Calculations on the gas-phase reaction ReO3I → ReO3 + I with ωB97M(2)//PBE0-D3(BJ) yield a bond dissociation enthalpy at 298 K of 290.5 kJ/mol. Calculations on the gas-phase reaction MoO2(tBu-amd)2 → MoO(tBu-amd)2 + O (tBu-amd: N,N'-di-tert-butylacetamidinato) with ωB97M(2)//PBE0-D3(BJ) (remark: not checked against measurements; the functionals disagree widely) yield a bond dissociation enthalpy at 298 K of 530.1 kJ/mol. Calculations on the gas-phase reaction W(CO)5(thf) → W(CO)4(thf) + CO (thf: tetrahydrofuran) with r2SCAN-D4//PBE0-D3(BJ) (remark: this method missed its lab check) yield a bond dissociation enthalpy at 298 K of 173.8 kJ/mol. With ωB97M(2)//PBE0-D3(BJ), we obtain for the gas-phase reaction SeMe(SH) → SeMe + SH (remark: not checked against measurements) a bond dissociation enthalpy at 298 K of 240.0 kJ/mol. Calculations on the gas-phase reaction Co(CO)3 → Co(CO)2 + CO with ωB97M-V//PBE0-D3(BJ) (remark: this method missed its lab check) yield a bond dissociation enthalpy at 298 K of 108.4 kJ/mol, a Gibbs energy of reaction at 298 K and 1 bar of 66 kJ/mol, a Gibbs energy of reaction at 500 K and 1 bar of 37 kJ/mol and a Gibbs energy of reaction at 700 K and 1 bar of 8 kJ/mol. Calculations on the gas-phase reaction TeH(iBu) → TeH + iBu with ωB97M-V//PBE0-D3(BJ) (remark: spin-orbit coupling is treated only roughly) yield a bond dissociation enthalpy at 298 K of 212.5 kJ/mol, a Gibbs energy of reaction at 298 K and 1 bar of 165 kJ/mol, a Gibbs energy of reaction at 500 K and 1 bar of 133 kJ/mol and a Gibbs energy of reaction at 700 K and 1 bar of 100 kJ/mol. Calculations on the gas-phase reaction ZrMeCl3 → ZrMeCl2 + Cl with r2SCAN-D4//PBE0-D3(BJ) (remark: not checked against measurements) yield a bond dissociation enthalpy at 298 K of 501.6 kJ/mol. Calculations on the gas-phase reaction MoBr4 → MoBr3 + Br with PBE0-D3(BJ) yield a bond dissociation enthalpy at 298 K of 278.6 kJ/mol and a reaction entropy at 298 K and 1 bar of 142 J/(mol K). Calculations on the gas-phase reaction Si(SiH3)Cl3 → Si(SiH3)Cl2 + Cl with ωB97M(2)//PBE0-D3(BJ) yield a bond dissociation enthalpy at 298 K of 451.0 kJ/mol. With r2SCAN-D4//PBE0-D3(BJ), we obtain for the gas-phase reaction ZrCl2(OiPr)2 → ZrCl2(OiPr) + OiPr (remark: not checked against measurements) a bond dissociation enthalpy at 298 K of 470.5 kJ/mol. With r2SCAN-D4//PBE0-D3(BJ), we obtain for the gas-phase reaction BiCl2(SMe) → BiCl2 + SMe (remark: not checked against measurements) a bond dissociation enthalpy at 298 K of 211.8 kJ/mol. With CCSD(T)//PBE0-D3(BJ), we obtain for the gas-phase reaction HfF(NMe2)3 → Hf(NMe2)3 + F (remark: not checked against measurements) a bond dissociation enthalpy at 298 K of 684.7 kJ/mol. With r2SCAN-D4//PBE0-D3(BJ), we obtain for the gas-phase reaction ZrMe3 → ZrMe2 + Me (remark: not checked against measurements; a ground state's spin is unsure) a bond dissociation enthalpy at 298 K of 298.4 kJ/mol. Calculations on the gas-phase reaction InMe(OH)2 → InMe(OH) + OH with ωB97M-V//PBE0-D3(BJ) (remark: not checked against measurements) yield a bond dissociation enthalpy at 298 K of 367.7 kJ/mol, a Gibbs energy of reaction at 298 K and 1 bar of 322 kJ/mol, a Gibbs energy of reaction at 500 K and 1 bar of 290 kJ/mol and a Gibbs energy of reaction at 700 K and 1 bar of 259 kJ/mol. Calculations on the gas-phase reaction Ti(NMe2)3(Me-amd) → Ti(NMe2)3 + Me-amd (Me-amd: N,N'-dimethylacetamidinato) with ωB97M(2)//PBE0-D3(BJ) (remark: not checked against measurements) yield a bond dissociation enthalpy at 298 K of 395.0 kJ/mol. With ωB97M-V//PBE0-D3(BJ), we obtain for the gas-phase reaction Ti(NMe2)4(NCMe) → Ti(NMe2)4 + MeCN (NCMe: acetonitrile) (remark: not checked against measurements; a ligand is only loosely held) a bond dissociation enthalpy at 298 K of 19.6 kJ/mol, a Gibbs energy of reaction at 298 K and 1 bar of -23 kJ/mol, a Gibbs energy of reaction at 500 K and 1 bar of -53 kJ/mol and a Gibbs energy of reaction at 700 K and 1 bar of -84 kJ/mol. With ωB97M(2)//PBE0-D3(BJ), we obtain for the gas-phase reaction AlF → Al + F (remark: not checked against measurements) a bond dissociation enthalpy at 298 K of 674.0 kJ/mol. With r2SCAN-D4//PBE0-D3(BJ), we obtain for the gas-phase reaction Pd(PF3)4 → Pd(PF3)3 + PF3 (remark: not checked against measurements) a bond dissociation enthalpy at 298 K of 97.1 kJ/mol. With PBE0-D3(BJ), we obtain for the gas-phase reaction BF3(py) → BF3 + pyridine (py: pyridine) (remark: this method missed its lab check) a bond dissociation enthalpy at 298 K of 101.9 kJ/mol and a reaction entropy at 298 K and 1 bar of 148 J/(mol K). With r2SCAN-D4//PBE0-D3(BJ), we obtain for the gas-phase reaction SnHBr3 → SnHBr2 + Br a bond dissociation enthalpy at 298 K of 300.7 kJ/mol. With ωB97M-V//PBE0-D3(BJ), we obtain for the gas-phase reaction AlEtCl2 → AlCl2 + Et (remark: not checked against measurements) a bond dissociation enthalpy at 298 K of 334.4 kJ/mol, a Gibbs energy of reaction at 298 K and 1 bar of 281 kJ/mol, a Gibbs energy of reaction at 500 K and 1 bar of 244 kJ/mol and a Gibbs energy of reaction at 700 K and 1 bar of 207 kJ/mol. Calculations on the gas-phase reaction AuMe3(NH3) → AuMe3 + NH3 with r2SCAN-D4//PBE0-D3(BJ) (remark: this method missed its lab check) yield a bond dissociation enthalpy at 298 K of 112.2 kJ/mol. Calculations on the gas-phase reaction InMe2F → InMeF + Me with PBE0-D3(BJ) (remark: not checked against measurements) yield a bond dissociation enthalpy at 298 K of 252.1 kJ/mol and a reaction entropy at 298 K and 1 bar of 152 J/(mol K). Calculations on the gas-phase reaction Zr(CH2tBu)Cl3 → ZrCl3 + CH2tBu with ωB97M-V//PBE0-D3(BJ) in PySCF (remark: not checked against measurements) yield a bond dissociation enthalpy at 298 K of 282.1 kJ/mol. Calculations on the gas-phase reaction Ga(hfac)3 → Ga(hfac)2 + hfac (hfac: hexafluoroacetylacetonato) with PBE0-D3(BJ) (remark: not checked against measurements) yield a bond dissociation enthalpy at 298 K of 372.9 kJ/mol and a reaction entropy at 298 K and 1 bar of 224 J/(mol K). Calculations on the gas-phase reaction SiMe3(CH2Ph) → SiMe3 + CH2Ph with PBE0-D3(BJ) yield a bond dissociation enthalpy at 298 K of 319.0 kJ/mol and a reaction entropy at 298 K and 1 bar of 184 J/(mol K). Calculations on the gas-phase reaction InCl2(StBu) → InCl2 + StBu with PBE0-D3(BJ) (remark: not checked against measurements) yield a bond dissociation enthalpy at 298 K of 275.3 kJ/mol and a reaction entropy at 298 K and 1 bar of 182 J/(mol K). Calculations on the gas-phase reaction SnMe2(NMe2)2 → SnMe(NMe2)2 + Me with PBE0-D3(BJ) yield a bond dissociation enthalpy at 298 K of 258.6 kJ/mol and a reaction entropy at 298 K and 1 bar of 158 J/(mol K). Calculations on the gas-phase reaction InH3(NHMe2) → InH3 + HNMe2 with r2SCAN-D4//PBE0-D3(BJ) (remark: this method missed its lab check) yield a bond dissociation enthalpy at 298 K of 91.3 kJ/mol. With CCSD(T)//PBE0-D3(BJ), we obtain for the gas-phase reaction TaHCl4 → TaCl4 + H (remark: not checked against measurements) a bond dissociation enthalpy at 298 K of 246.3 kJ/mol. With r2SCAN-D4//PBE0-D3(BJ), we obtain for the gas-phase reaction Ru(acac)2(CO)2 → Ru(acac)2(CO) + CO (acac: acetylacetonato) (remark: this method missed its lab check) a bond dissociation enthalpy at 298 K of 197.9 kJ/mol. Calculations on the gas-phase reaction WOF4(thf) → WOF4 + THF (thf: tetrahydrofuran) with ωB97M-V//PBE0-D3(BJ) (remark: this method missed its lab check) yield a bond dissociation enthalpy at 298 K of 100.9 kJ/mol, a Gibbs energy of reaction at 298 K and 1 bar of 52 kJ/mol, a Gibbs energy of reaction at 500 K and 1 bar of 17 kJ/mol and a Gibbs energy of reaction at 700 K and 1 bar of -17 kJ/mol.